First-principles data

| compound | symmetry | case | method | result | experiment |
|---|---|---|---|---|---|
| ordered Sn0.5Si0.5O2 | P2 | +2% equibiaxial strain in (001) | PBEsol | lattice constant a 5.867 Å; lattice constant b 5.084 Å; lattice constant c 9.233 Å; density 3.814 g/cm³; mean distance to the nearest neighbour 1.717 Å; shortest distance from O to its first shell of neighbours 1.616 Å | - |
| cesium sodium yttrium chloride | Fm-3m | 1 GPa | r2SCAN | lattice constant a 10.58 Å; density 3.308 g/cm³; mean distance to the nearest neighbour 2.844 Å; shortest distance from Y to its first shell of neighbours 2.611 Å; longest distance from Y to its first shell of neighbours 2.611 Å; change in volume -3.908 % | Cs2NaYCl6 (elpasolite (cubic K2NaAlF6 type), Fm-3m) at ambient pressure: a = 10.732 Å (powder X-ray diffraction) |
| Mo3VS4Se4 | P3m1 | +1% biaxial strain in the (0001) plane | PBE+D3(BJ) | lattice constant a 3.244 Å; lattice constant c 24.54 Å; density 5.814 g/cm³; mean distance to the nearest neighbour 2.436 Å; shortest distance from Mo to its first shell of neighbours 2.410 Å; longest distance from Mo to its first shell of neighbours 2.530 Å | - |
| HfZrSe3Te | P3m1 | - | r²SCAN+D3(BJ) | lattice constant a 3.815 Å; lattice constant c 12.68 Å; density 6.589 g/cm³; mean distance to the nearest neighbour 2.711 Å; shortest distance from Se to its first shell of neighbours 2.651 Å; longest distance from Se to its first shell of neighbours 2.698 Å | - |
| Hf3Ta2S2Se8 | Cm | +2% equibiaxial strain in (010) | PBE+D3(BJ) | lattice constant a 22.49 Å; lattice constant b 3.551 Å; lattice constant c 8.893 Å; density 7.633 g/cm³; mean distance to the nearest neighbour 2.586 Å; shortest distance from Hf to its first shell of neighbours 2.516 Å | - |
| TiGeO4 | Pmmm | - | PBE | lattice constant a 2.928 Å; lattice constant b 6.481 Å; lattice constant c 6.485 Å; density 4.978 g/cm³; mean distance to the nearest neighbour 1.930 Å; shortest distance from Ge to its first shell of neighbours 1.913 Å | - |
| tungsten ditelluride | - | two-dimensional crystal | PBE | lattice constant a 3.489 Å; lattice constant b 6.312 Å; mean distance to the nearest neighbour 2.755 Å; height between the outermost atoms 4.180 Å; shortest distance from Te to its first shell of neighbours 2.716 Å; longest distance from Te to its first shell of neighbours 2.837 Å | - |
| KBiTi2O6 | P4/mmm | 5 GPa | PBEsol | lattice constant a 3.859 Å; lattice constant c 7.702 Å; density 6.367 g/cm³; mean distance to the nearest neighbour 2.073 Å; shortest distance from K to its first shell of neighbours 2.729 Å; longest distance from K to its first shell of neighbours 2.843 Å | K0.5Bi0.5TiO3 (alloy, tetragonal, P4mm) at ambient pressure: density 5.77 g/cm³ (ceramic, 298 K, X-ray density, powder XRD Rietveld) |
| LaBiAl2O6 | R32 | -1.5% equibiaxial strain in (0001) | PBE | lattice constant a 5.342 Å; lattice constant c 13.27 Å; density 7.565 g/cm³; mean distance to the nearest neighbour 2.014 Å; shortest distance from O to its first shell of neighbours 1.909 Å; longest distance from O to its first shell of neighbours 1.920 Å | - |
| MgSi2 | R-3m | under uniaxial strain of +0.8% in the [0001] direction | PBEsol | lattice constant a 3.712 Å; lattice constant c 14.38 Å; density 2.335 g/cm³; mean distance to the nearest neighbour 2.535 Å; shortest distance from Si to its first shell of neighbours 2.375 Å; longest distance from Si to its first shell of neighbours 2.375 Å | - |
| CuInSiO4 | I212121 | - | r2SCAN | lattice constant a 6.555 Å; lattice constant b 6.777 Å; lattice constant c 7.724 Å; density 5.234 g/cm³; mean distance to the nearest neighbour 1.762 Å; shortest distance from Si to its first shell of neighbours 1.638 Å | - |
| Li2CrOF4 | Cmcm | - | PBE+U | lattice constant a 3.598 Å; lattice constant b 10.42 Å; lattice constant c 10.16 Å | - |